Computed values

Formula & Symmetry & Case & Method & Result \\
\hline
Sn$_2$Mn$_3$ & Pnma & - & r²SCAN+DMFT at 600 K with a fixed double counting, paramagnetic, with an assumed rate for phonons & resistivity at 600 K by DMFT 237 μΩ cm; Seebeck coefficient at 600 K by DMFT 4.4 μV/K \\
potassium platinocyanide (K$_2$Pt(CN)$_4$) & Pccn & - & HSE06 & formation energy -0.22 eV/atom \\
chalcopyrite LISe & I$\bar{4}$2d & - & HSE06+D3 & magnetic moment 0.00 μB/atom \\
SnS2 & Fd-3m & - & HSE06 & magnetic moment 0.00 μB/atom \\
IrYSi & Pnma & - & r²SCAN & density 9.56 g/cm³; energy above competing phases -23 meV/atom; cohesive energy 6.45 eV/atom; states at Fermi level 0.33 per eV per atom \\
Hf4AlP & P4/mcc & (101) surface & r²SCAN & work function 3.56 eV \\
Zr$_4$C$_3$O & Cmmm & - & r²SCAN & phonon-limited resistivity at 300 K along the best direction in r2SCAN, with any correction for spin-orbit coupling 15.68 μΩ cm \\
RuLuCa$_2$O$_6$ & P2$_1$/c & - & time-dependent r²SCAN & main peak of electron energy loss by TDDFT 37.6 eV \\